## an O vacancy near the interface of amorphous Hf0.5Zr0.5O2 on amorphous SiO2, 0.3 Å into the amorphous Hf0.5Zr0.5O2 from interface 1, total charge +1, reaction: H in the O vacancy → the vacancy + H on a nearby anion
HSE06 results
remark: one path at one site in one model; an end point may not be fully relaxed; the products have a lower arrangement; not checked against measurements
reverse barrier: 0.08 eV
reaction energy (final less initial state): 2.01 eV

## hafnium oxide [P2₁/c], baddeleyite cell with a < b < c and β = 100°, uniaxially strained normal to the (001) plane at fixed in-plane lattice parameters
r²SCAN results
strain energy (at 1.2% tensile strain): 1.4 meV/atom
strain energy (at 3% tensile strain): 9.5 meV/atom
strain energy (at 4.5% tensile strain): 21.5 meV/atom
strain energy (at 6% tensile strain): 37.5 meV/atom
strain energy (at 6.8% tensile strain): 46.6 meV/atom
strain energy (at 7.5% tensile strain): 55.9 meV/atom

## molybdenum [Im3̄m], Mo divacancy
PBEsol results
remark: the same calculation in r2SCAN missed its lab check on diffusion in compounds, but not in pure metals
formation energy: 5.97 eV

## a-Ga-Zn-O (cation ratio Ga:Zn = 5:1), Ga atom (bonded to 5 O at 1.84 to 2.30 Å), defect-free quenched configuration #2
r2SCAN with semicore states results
remark: such values missed their lab check; a learned potential made the glass; the sign means little, as η is near 1
quadrupole coupling C_Q of ⁷¹Ga: -21.0 MHz

## a-In-Ga-O (cation ratio In:Ga = 1:1), O atom (neighbours Ga at 1.82 Å (which has 4 O), In at 2.08 Å (5 O), In at 2.15 Å (6 O)), melt-quench model no. 1, without defects, 1 eV smearing, energy calibration from the experimental ZnO peak position
r2SCAN with half a core hole results
remark: not checked against measurements; a learned potential made the glass
peak cross-section of the O K-edge absorption (1st of 5 peaks): 0.91 Mb
peak cross-section of the O K-edge absorption (2nd of 5 peaks): 0.96 Mb
peak cross-section of the O K-edge absorption (3rd of 5 peaks): 0.90 Mb
peak cross-section of the O K-edge absorption (4th of 5 peaks): 0.69 Mb
peak cross-section of the O K-edge absorption (5th of 5 peaks): 0.49 Mb

## substitutional F on the O site in amorphous Ga-Zn-O (Ga:Zn = 1:1), n-type limit (EF at the CBM), chemical potentials set by ½F₂ and ½O₂, original first shell of the O site: Ga at 1.83 Å, Zn at 1.97, 2.07 and 2.31 Å
HSE06 (relaxed in HSE06) results
remark: a learned potential made the glass; not checked against measurements; one site in one model
formation energy (charge +1): -0.22 eV
formation energy (charge -1): 0.41 eV

## Si(100)-(2×1):F with one F per dimer Si atom, one impact of a neutral 25 eV Ar atom, incident along the normal, on a line that passes 1.31 Å from Si 2.5 Å below the top and 0.63 Å from Si 3.9 Å below the top, slab at 0 K
r2SCAN molecular dynamics results
remark: one trajectory, not a mean
greatest depth of the Ar (below the host's highest atom, negative above it): 3.98 Å
closest approach of the projectile to any F atom: 2.18 Å
closest approach of the projectile to any Si atom: 1.79 Å
greatest recoil energy of any of the slab's Si atoms: 3.83 eV
greatest recoil energy of any of the slab's F atoms: 0.49 eV

## zirconium [P6₃/mmc], Ta substitutional (Ta_Zr)
RPBE on r2SCAN geometries results
remark: not checked against measurements
solution energy (against bulk Ta): 0.64 eV

## atomic oxygen at the coherent boundary between (111)-oriented Cu and two-layer h-BN, ground-state interstitial site, one solute per 0.66 nm² of interface, 1:1 surface-cell match, rotation angle 0°, BN under 0.7% and 0.7% in-plane strain
r2SCAN+rVV10 results
remark: not checked against measurements; an idealized interface, with no sites tried inside the BN
segregation energy from an interstitial site in bulk Cu (negative if bound): -2.00 eV

## elementary step *Al(N(CH₃)₂) → *Al + *N(CH₃)₂ on the Al termination of Al₃Ta(110)
rev-vdW-DF2 results
remark: this method puts whole depositions too far uphill
reaction energy (each species adsorbed separately): -0.36 eV

## the gas-phase dissociative electron attachment e⁻ + In(MeCp)Me → InMe + MeCp⁻
B2GP-PLYP-D3(BJ)//ωB97X-D3(BJ) results
remark: not checked against measurements
thermochemical threshold energy at 0 K: -0.47 eV

## polar orthorhombic (Pca21) ZrO2 with Be on 3.12% of the cation sites and compensating vacancies on 1.56% of the O sites, (111) film at -2% biaxial strain, one quasi-random Zr31BeO63 cell
r2SCAN+rVV10 results
effective coordination number of Be: 3.0
mean bond length of Be: 1.564 Å
effective coordination number of Zr: 6.7
mean bond length of Zr: 2.128 Å
effective coordination number of O: 3.3
mean bond length of O: 2.102 Å

## breakup of surface-bound CH₃C(CH₃)O into surface-bound CH₃CCH₃ and O fragments on (021)-oriented, Si-terminated C49 TiSi₂ (crystal axes chosen so that a < c < b)
r2SCAN+rVV10//rev-vdW-DF2 results
remark: the same calculation in rev-vdW-DF2 missed its lab check
energy of the transition state relative to the gas-phase reactant: -1.05 eV

## N on O's site in amorphous In-Ga-Zn oxide (In:Ga:Zn = 4:2:3), mean over sites, Fermi level at the conduction band minimum, against ½N2 and ½O2
HISS results
remark: a learned potential made the glass; not checked against measurements, and a related check on crystals missed; a single hole may be bound too weakly
formation energy (charge 0): 4.80 eV

## β-Si₃N₄(0001) terminated with 6.0 NH₂ and 6.0 NH groups per nm², reaction N-H* + AlMe2(OiPr) → N-AlMe2* + iPrOH (first ligand exchange), lateral cell size 1.50 nm²
RPBE//r2SCAN+rVV10 results
remark: not checked against measurements
adsorption energy before reaction (negative if bound): -0.41 eV
reaction energy (from the separated reactants to the separated products): 0.56 eV
reaction energy (from the separated reactants to the separated products, at the best site found): 0.76 eV
reaction energy (from the separated reactants to the adsorbed products, before desorption): 0.24 eV
desorption energy of the gaseous product: 0.32 eV

## gaseous HfCl2
ωB97M-V//PBE0-D3(BJ) results
remark: spin-contaminated
ground-state spin multiplicity: 1

## a-Ta₂O₅ surface (4.7 OH·nm⁻²) in the final state of MoCl₅ → MoCl₄* + Cl* (whose relaxed geometry includes transfer of one O from the surface to Mo), reaction MoOCl4* + H2 → MoHCl4(OH)*, slab cell with a surface area of 1.27 nm²
ωB97M-V//r2SCAN+rVV10 results
remark: not checked against measurements; one patch of a glass that a learned potential made; the precursor's own reaction is doubtful; the reference surface relaxed to a lower form; the slab has a lower form
reaction energy (from the separated reactants to the adsorbed products): 0.84 eV

## gaseous BHEt2, name: diethylborane
binary-encounter-Bethe (BEB) theory on Hartree-Fock orbitals with an ωB97M-V threshold results
remark: not checked against measurements
total electron-impact ionization cross section at 100 eV: 13.0 Å²
total electron-impact ionization cross section at 200 eV: 10.2 Å²
total electron-impact ionization cross section at 500 eV: 5.93 Å²
total electron-impact ionization cross section at 1000 eV: 3.58 Å²

## the reaction CH3CH2OH* → CH3CH2O* + H* on Ru(0001)
harmonic transition-state theory on optB88-vdW//rev-vdW-DF2 results
remark: the same calculation in rev-vdW-DF2 missed its lab check on barriers
log10 of the forward rate constant in s⁻¹ (200 °C): 6.9
log10 of the forward rate constant in s⁻¹ (300 °C): 7.9
log10 of the forward rate constant in s⁻¹ (400 °C): 8.6
log10 of the backward rate constant in s⁻¹ (300 °C, per site at unit coverages): 1.4
log10 of the reaction probability per collision from the gas (300 °C): -1.1

## the reaction CH3C(CH2)OH* → CH3C(CH)OH* + H* on Al/Co-terminated CoAl(110)
harmonic transition-state theory on rev-vdW-DF2 results
remark: this method missed its lab check on barriers
log10 of the forward rate constant in s⁻¹ (200 °C): 11.7
log10 of the forward rate constant in s⁻¹ (300 °C): 12.0
log10 of the forward rate constant in s⁻¹ (400 °C): 12.2
log10 of the backward rate constant in s⁻¹ (300 °C, per site at unit coverages): 7.8
log10 of the reaction probability per collision from the gas (300 °C): 0.0

## an interstitial O2 molecule in amorphous In-Zn oxide (In:Zn = 1:1), at a site beside a void where it rests at charge 0 as a triplet O2 molecule, with O bonded to Zn at 2.39 Å, and O bonded to Zn at 2.46 Å
HSE06 (relaxed in HSE06) results
remark: a learned potential made the glass; not checked against measurements, and a related check on crystals missed; one site in one model; includes a lasting rearrangement of the glass
transition level below conduction band (0/-2): 0.50 eV
transition level below conduction band (-1/-2): 0.36 eV

## the reaction 3 MoF6(g) + 7 SiH3CH3(g) → Mo3Si(s) + 6 SiF3CH3(g) + 10 H2(g) + CH4(g)
RPBE//rev-vdW-DF2 results
remark: this method missed its lab check, putting depositions too far uphill
electronic reaction energy: -20.34 eV
reaction free energy with each gas at 1 bar (200 °C): -24.03 eV
reaction free energy with each gas at 1 bar (300 °C): -24.75 eV
reaction free energy with each gas at 1 bar (400 °C): -25.48 eV

## La₃Ni₄Ga₂ [C2/m], r²SCAN geometry, b < c < a setting
r2SCAN + Boltzmann transport with a constant mean free path results
remark: this method missed its lab check; the bands' parts of the mean Hall coefficient nearly cancel, so unequal scattering could change even its sign
ordinary weak-field Hall coefficient at 295 K (negative if electron-like) (averaged over directions): 1.67 ×10⁻¹⁰ m³/C

## hole-induced peroxide defect (self-trapped holes, net charge +2) in amorphous InGaZnO₄ generated by melt quenching at 3 K/ps, on atoms within a few Å of an O site at the top of the valence band, originally bonded to Ga at 1.84 Å, Ga at 1.90 Å, Zn at 1.97 Å, In at 2.22 Å, Fermi level at the conduction band minimum, against the perfect film
HSE06 (relaxed in HSE06) results
remark: a learned potential made the glass; not checked against measurements, and a related check on crystals missed; one site in one model
formation energy (charge +2): 3.51 eV

## RuO₂(110)/BaTiO₃(001)/RuO₂(110) capacitor (P4mm film, O-terminated electrodes) under short-circuit conditions, 11 cation planes thick, ending in BaO, rutile RuO2 strained to fit the film, single domain
PBEsol on r2SCAN+rVV10 geometries results
remark: the same calculation in HSE06 missed its lab check; an interface reacted; sensitive to spin
electron barrier (interface that the polarization points away from): 0.58 eV
electron barrier (interface that the polarization points toward): 0.52 eV
hole barrier (interface that the polarization points away from): 1.22 eV
hole barrier (interface that the polarization points toward): 1.29 eV

## NH₂⁻ formation from GeH(NH₂) by gas-phase DEA with loss of neutral GeH
CCSD(T)//ωB97X-D3(BJ) results
remark: not checked against measurements
thermochemical threshold energy at 0 K: 3.05 eV

## CHC/TaSi₂(101̄2) adlayer system with Si termination, lateral cell area: 1.53 nm²
rev-vdW-DF2 results
work function (0.7 per nm²): 4.86 eV
mean Bader charge per adsorbate (0.7 per nm²): -2.35 e
work function (2.6 per nm²): 4.54 eV
mean Bader charge per adsorbate (2.6 per nm²): -2.22 e
work function (3.9 per nm²): 4.28 eV
mean Bader charge per adsorbate (3.9 per nm²): -2.05 e

## amorphous In-Ga-Zn-O (In:Ga:Zn = 1:3:2), O atom (bonded to 1 In and 2 Ga; 3.68 Å from the defect) at an O vacancy (charge +2; the missing O was bonded to 1 In, 1 Ga and 1 Zn; nearest metals In at 2.4 Å, Zn at 2.4 Å, Ga at 3.2 Å, Ga at 3.3 Å and In at 3.4 Å)
r²SCAN results
remark: not checked against measurements; a learned potential made the glass; includes a lasting rearrangement of the glass; without the cell's charged background, about 0.2 eV higher per unit of positive charge; with the core hole its sign may differ
initial-state O 1s binding-energy shift (relative to its element's mean in the defect-free film): 0.61 eV
initial-state O 1s binding-energy shift (relative to the same atom without the defect): 0.56 eV

## one fluorine atom introduced into the amorphous TaN structure, in one cell, at the highest saddle of the easiest endless path, with nearby atoms Ta 2.07, N 2.21, N 2.22, N 2.22, Ta 2.22 Å away, without zero-point energy
PBEsol on rescaled r2SCAN geometries results
remark: not checked against measurements; an unconverged hop may be higher; for H in metallic glasses such barriers are mostly above the measured ones; a learned potential made the glass
activation energy of permeation (per atom, from F2 gas): -0.91 eV
activation energy of diffusion: 2.66 eV

## gaseous Ba(allyl)2
PBE0-D3(BJ) results
shortest Ba-C distance (centre to ligand): 2.850 Å
longest Ba-C distance (centre to ligand): 2.898 Å
intrinsic atomic orbital charge on the central Ba: 1.92 e
Bader charge on the central Ba: 1.47 e

## BI* dissociation to B* and I* on the Cu(111) surface
RPBE//rev-vdW-DF2 results
activation barrier from the adsorbed reactant: 0.99 eV

## cleavage of the Sn-O bond in Sn(OH)₃-OSi(OH)₃ (a model cluster for Sn silicate) by aqueous HF, 3 additional explicit water molecules, 1 M etchant, alternative to the lowest pathway found, incoming group binds to the metal first
PBE0-D3(BJ)/SMD//B3LYP-D4 results
remark: this method missed its lab check; the metal has fewer neighbors than in many solids, so may react far more easily than its film; the metal may hold too few waters; ωB97M-V's barriers on metals are below measured ones; forms with a further bridge, which can be much lower, were left out
Gibbs energy barrier at 25 °C (largest rise from the reactants or any minimum reached first): 44.0 kJ/mol